Simulation summary

RPBE ΔSCF on r2SCAN+rVV10 geometries predicts that a C atom (bonded to H and 2 C, and to Pt of the surface) of intact adsorbed acetylacetone (enol) on bare Pt(111) (coverage 0.94 per nm²) (remark: its lab check passed, but had no case like this) has a BE(C 1s) relative to the Fermi edge with single-line experimental calibration of 284.11 eV.